Calculated properties

Calculations on a (112̄0) slab of ordered Mg₀.₄Cd₀.₆S₀.₂Te₀.₈ (R3m) (thickness t = 8.9 Å) with DFT-HSE06 yield a calculated minimum direct band gap of 2.587 eV.